Computed values

M'-LuTaO4 (space group P2/c) (-2.4% biaxial strain in the (100) plane) was studied in HSE06+BSE (remark: doubtful), where its Eb (lowest direct exciton) equals 0.941 eV, its lowest bright exciton energy equals 5.176 eV and its BSE refractive index at 589 nm equals 2.217.
CsFH2Sr (space group #123) (+3% biaxial strain in the (001) plane, other dimensions held) was studied in HSE06+BSE, where its Eb (lowest direct exciton) equals 0.795 eV, its lowest bright exciton energy equals 3.050 eV and its BSE refractive index at 589 nm equals 1.928.
BaF6Pb2 (space group #71) (at 10 GPa) was studied in HSE06+BSE, where its Eb (lowest direct exciton) equals 0.996 eV, its lowest bright exciton energy equals 5.228 eV and its BSE refractive index at 589 nm equals 1.915.
As measured, YVO4 (I41/amd) has a refractive index of 2.1 (tetragonal, single crystal, average index). wakefieldite (yttrium orthovanadate) was studied in HSE06+BSE, where its Eb (lowest direct exciton) equals 1.333 eV, its lowest bright exciton energy equals 3.682 eV and its BSE refractive index at 589 nm equals 2.071.
Within HSE06+BSE, AsCl3FRb (space group #1) (-3% biaxial strain in the (001) plane) is found to have an Eb (lowest direct exciton) of 1.648 eV, a lowest bright exciton energy of 3.223 eV and a BSE refractive index at 589 nm of 1.932.
BaSrYAsO6 (space group F-43m) was studied in G0W0+BSE, where its Eb (lowest direct exciton) equals 0.560 eV and its BSE refractive index at 589 nm equals 2.021.
Cs2O8PbSe2 (space group #166) was studied in HSE06+BSE, where its Eb (lowest direct exciton) equals 1.510 eV, its lowest bright exciton energy equals 4.076 eV and its BSE refractive index at 589 nm equals 1.929.
α-krypton difluoride (at 8 GPa) was studied in HSE06+BSE, where its Eb (lowest direct exciton) equals 3.529 eV and its lowest bright exciton energy equals 2.823 eV.
Within HSE06+BSE, Cl6NaSrTl (space group #149) is found to have an Eb (lowest direct exciton) of 1.465 eV and a lowest bright exciton energy of 2.273 eV.
Experiment gives unstrained SiO2 (cristobalite, P41212) a refractive index of 1.49 (at 589 nm, single listed index). Experiment gives unstrained SiO2 (α-quartz, P3121) an exciton binding energy of 0.6 eV (single crystal, approximate, absorption edge minus first exciton peak). Within HSE06+BSE, α-cristobalite silica (space group #92) (+1% uniaxial strain along [001]) is found to have an Eb (lowest direct exciton) of 1.270 eV and a BSE refractive index at 589 nm of 1.522.
NaAgN2O6 (space group R-3) was studied in HSE06+BSE, where its Eb (lowest direct exciton) equals 2.910 eV and its lowest bright exciton energy equals 2.827 eV.
Within HSE06+BSE, Ba2LaNbO6 (space group R-3) (-1.6% biaxial strain in the (0001) plane) (remark: doubtful) is found to have an Eb (lowest direct exciton) of 0.660 eV, a lowest bright exciton energy of 4.321 eV and a BSE refractive index at 589 nm of 2.233.
Experimentally, unstrained ZrSiO4 (zircon, I41/amd) has a refractive index of 1.96. zirconium silicate (space group #88) (on the lattice of ZrGeO4) was studied in HSE06+BSE, where its Eb (lowest direct exciton) equals 0.948 eV, its lowest bright exciton energy equals 4.777 eV and its BSE refractive index at 589 nm equals 2.074.
Within HSE06+BSE, M-yttrium tantalate (at 1.5 GPa) is found to have an Eb (lowest direct exciton) of 0.850 eV, a lowest bright exciton energy of 5.327 eV and a BSE refractive index at 589 nm of 2.162.
O4SiSn (space group #82) (+3% biaxial strain in the (001) plane) was studied in HSE06+BSE, where its Eb (lowest direct exciton) equals 1.562 eV, its lowest bright exciton energy equals 4.066 eV and its BSE refractive index at 589 nm equals 1.687.
Within HSE06+BSE, ClFNa (space group #139) is found to have an Eb (lowest direct exciton) of 2.845 eV.